Computed values

r2SCAN run on Ga2CoHf(100) surface (space group I4mm), no spin finished: E_surf = 1.90 J m-2
r2SCAN run on Bi3SbO7(110) surface (space group P-1) (remark: may be polar) finished: E_surf = 0.72 J m-2